First-principles data

formula & space group & system & functional & remark & result \\
\hline
adsorbate-free Mo(110) & - & Mo atom (in Cl2Mo; bonded to 2 Cl, and to 4 Mo of the surface) of the adsorbed product of the step MoCl3* → MoCl2* + Cl* (earlier: MoCl5 dissociates at its bond to Cl, then the fragment gives Cl to the face), coverage 0.89 per nm² & r²SCAN on r²SCAN+rVV10 geometries & the product may have lower forms & Bader charge of Mo (ground state) 0.49 e; Bader charge of Mo (with the core hole, counting its charge) 0.16 e; adsorbate's gain of Bader electrons with the core hole (which overstates the charge transfer) 1.27 \\
adsorbate-free Ir(111) & - & Mo atom (in Cl3MoO; bonded to O and 3 Cl, and to 2 Ir of the surface) of reacted MoOCl4 (split into Cl3MoO (on Ir) and Cl (on Ir)), coverage 0.98 per nm² & r²SCAN on r²SCAN+rVV10 geometries & other products may be lower & Bader charge of Mo (ground state) 1.83 e; Bader charge of Mo (with the core hole, counting its charge) 1.37 e; adsorbate's gain of Bader electrons with the core hole (which overstates the charge transfer) 1.23 \\
interstitial Mo in amorphous TiO$_{2}$ & - & charge +5, mean over cells' lowest sites & DFT-r2SCAN & a learned potential made the glass & Bader charge of Mo 2.58 e; net spin moment 1 μB \\
monoclinic HfO2(010) between Mo(110) electrodes & - & Mo atom (bonded to 13 Mo at 2.54 to 3.25 Å; 2.2 Å into the electrode from the electrode's outer plane) in a stack & DFT-r2SCAN & one small model of the interface & Bader charge of Mo (ground state) 0.02 e \\
bare (110) face of NiAl & - & Mo atom (in C5MoO5; bonded to 5 C, and to 2 Ni and 2 Al of the surface) of reacted Mo(CO)6 (split into C5MoO5 (on Al and Ni) and CO (on Ni)), coverage 1.08 per nm² & r²SCAN on r²SCAN+rVV10 geometries & other products may be lower & Bader charge of Mo (ground state) 1.20 e; Bader charge of Mo (with the core hole, counting its charge) 0.86 e; adsorbate's gain of Bader electrons with the core hole (which overstates the charge transfer) 0.84 \\
interstitial Mo in amorphous Ru$_{50}$Ti$_{50}$ & - & relaxed from the largest voids, mean over sites & DFT-r2SCAN & a learned potential made the glass & Bader charge of Mo (at rest) -0.29 e; Bader volume of Mo (at rest) 17.9 Å³; magnetic moment of Mo (at rest) 0.0 μB; distance from Mo to its nearest atom (at rest) 2.47 Å \\
Re & P63/mmc & Mo migration by the vacancy mechanism, on Re's site, paired with a vacancy of Re & DFT-r2SCAN & - & Bader charge of Mo (at the transition state) 0.60 e; magnetic moment of Mo (at the transition state) 0.0 μB; relaxation volume (at the transition state) -2.0 Å³; shortest Mo-Re distance (at the transition state) 2.69 Å \\
2H-MoS2 & P63/mmc & O on S's site next to a vacancy of Mo, 2H polytype, at the measured lattice, charge -2 & DFT-r2SCAN & - & Bader charge of Mo (one atom 4.2 Å from the defect's centre, the higher in value of 2 sorts there) 1.27 e \\
TaC & Fm-3m & Mo migration by the interstitial mechanism & DFT-r2SCAN & - & Bader charge of Mo (at the transition state) 0.69 e; magnetic moment of Mo (at the transition state) 0.0 μB; relaxation volume (at the transition state) 26.7 Å³; shortest Mo-C distance (at the transition state) 1.89 Å; shortest Mo-Ta distance (at the transition state) 2.31 Å \\
one Mo atom on free-standing monolayer h-BN with a six-atom hole (one ring) & - & where it lands & r²SCAN+rVV10 & - & Bader charge of Mo 0.93 e; Hirshfeld moment of Mo 3.48 μB; net spin moment 4 μB; shortest Mo-N distance 2.20 Å; shortest Mo-B distance 2.27 Å \\
TaSi$_{2}$ & P6$_{2}$22 & interstitial Mo diffusion & DFT-r2SCAN & - & Bader charge of Mo (in the lowest state) -1.12 e; magnetic moment of Mo (in the lowest state) 0.0 μB; relaxation volume (in the lowest state) 25.9 Å³; shortest Mo-Si distance (in the lowest state) 2.24 Å; shortest Mo-Ta distance (in the lowest state) 2.62 Å \\
interstitial Mo in amorphous Ta$_{50}$C$_{25}$N$_{25}$ & - & relaxed from the largest voids, mean over sites & DFT-r2SCAN & a learned potential made the glass & Bader charge of Mo (at rest) 0.63 e; Bader volume of Mo (at rest) 13.9 Å³; magnetic moment of Mo (at rest) 0.0 μB; distance from Mo to its nearest atom (at rest) 2.11 Å \\
hydroxylated monoclinic HfO2(-111), with 2.3 terminal OH and 2.3 bridging OH per nm² & - & Mo atom (in F5Mo; bonded to 5 F, and to 2 O of the surface) of the adsorbed product of the step O-H* + MoF6 → O-MoF5* + HF, coverage 0.76 per nm² & r²SCAN on r²SCAN+rVV10 geometries & the product may have lower forms & Bader charge of Mo (ground state) 2.96 e \\
hydroxylated ($\bar{1}$11) face of monoclinic-phase ZrO$_{2}$ bearing 4.5 bridging OH groups per square nanometer & - & Mo atom (in ClMoO2; bonded to 2 O and Cl, and to 2 O of the surface) of the adsorbed product of the step O-H* + MoO2Cl2 → O-MoO2Cl* + HCl, coverage 0.75 per nm² & r²SCAN on r²SCAN+rVV10 geometries & the product may have lower forms & Bader charge of Mo (ground state) 2.63 e \\
Si$_{0.5}$Ge$_{0.5}$(100) surface with OH bound to the Si atom and H to the Ge atom of each dimer, on alternating sides of the row & - & Mo atom (in ClMoO2; bonded to 2 O and Cl, and to O of the surface) of the adsorbed product of the step O-H* + MoO2Cl2 → O-MoO2Cl* + HCl, coverage 0.82 per nm² & r²SCAN on r²SCAN+rVV10 geometries & one random arrangement of the alloy; the product may have lower forms & Bader charge of Mo (ground state) 2.55 e \\
α-cristobalite SiO$_{2}$(101) surface with 4.9 single silanol groups per nm² & - & Mo atom (bonded to O and 4 Cl, and to O of the surface) of intact adsorbed MoOCl4, coverage 0.61 per nm² & r²SCAN on r²SCAN+rVV10 geometries & - & Bader charge of Mo (ground state) 2.41 e \\
Al$_{3}$Sc & Pm$\bar{3}$m & Mo incorporated on the Sc sublattice & DFT-r2SCAN & - & Bader charge of Mo -1.25 e; magnetic moment of Mo 0.0 μB; relaxation volume -10.7 Å³; shortest Mo-Al distance 2.84 Å \\
bare Ge(100), with buckled dimers (p(2×2)) & - & Mo atom (bonded to 2 O and 2 Cl, and to Ge of the surface) of intact adsorbed MoO2Cl2, coverage 0.78 per nm² & r²SCAN on r²SCAN+rVV10 geometries & less sure, as electrons probably drifted into a level that the hole pulls down & Bader charge of Mo (with the core hole, counting its charge) 1.76 e; adsorbate's gain of Bader electrons with the core hole (which overstates the charge transfer) 0.81 \\
interstitial Mo in amorphous HfAl$_{2}$O$_{5}$ & - & charge 0, mean over cells & DFT-r2SCAN & a learned potential made the glass; a saddle is unconfirmed & Bader charge of Mo (at the transition state of migration) 0.42 e; net spin moment (at the transition state of migration) 1 μB; distance from Mo to its nearest atom (at the transition state of migration) 2.04 Å; strain energy of the glass (at the transition state of migration) 4.02 eV \\
an extra Mo atom in amorphous Ru80P20 & - & relaxed from the largest voids, mean over sites & DFT-r2SCAN & a learned potential made the glass & Bader charge of Mo (at rest) 0.90 e; Bader volume of Mo (at rest) 12.9 Å³; magnetic moment of Mo (at rest) 0.0 μB; distance from Mo to its nearest atom (at rest) 2.49 Å \\
bare Rh(111) & - & Mo atom (in MoO2; bonded to 2 O, and to 3 Rh of the surface) of the adsorbed product of the step MoO2Cl* → MoO2* + Cl* (earlier: MoO2Cl2 dissociates at its bond to Cl), coverage 1.01 per nm² & r²SCAN on r²SCAN+rVV10 geometries & the product may have lower forms & Bader charge of Mo (ground state) 1.86 e; Bader charge of Mo (with the core hole, counting its charge) 1.41 e; adsorbate's gain of Bader electrons with the core hole (which overstates the charge transfer) 1.22 \\
bare CoSi2(111), ending in a Si-Co-Si trilayer & - & Mo atom (in F4Mo; bonded to 4 F, and to Co of the surface) of reacted MoF6 (split into F4Mo (on Co and Si) and 2 × F (on Si)), coverage 0.91 per nm² & r²SCAN on r²SCAN+rVV10 geometries & other products may be lower & Bader charge of Mo (ground state) 2.06 e; Bader charge of Mo (with the core hole, counting its charge) 1.66 e; adsorbate's gain of Bader electrons with the core hole (which overstates the charge transfer) 1.28 \\
fully NH-covered TiN(111), with NH on the N sites that continue the bulk lattice & - & Mo atom (in ClMoO2; bonded to 2 O and Cl, and to N of the surface) of the adsorbed product of the step N-H* + MoO2Cl2 → N-MoO2Cl* + HCl, coverage 1.08 per nm² & r²SCAN on r²SCAN+rVV10 geometries & an idealized termination; the product may have lower forms & Bader charge of Mo (ground state) 2.42 e; Bader charge of Mo (with the core hole, counting its charge) 1.98 e; adsorbate's gain of Bader electrons with the core hole (which overstates the charge transfer) 1.18 \\
bare (110) face of RuAl & - & Mo atom (bonded to 5 Cl, and to Al of the surface) of intact adsorbed MoCl5, coverage 1.00 per nm² & r²SCAN on r²SCAN+rVV10 geometries & at best metastable, as a reacted form is lower & Bader charge of Mo (ground state) 1.32 e; local spin moment of Mo (ground state) -1.48 μB \\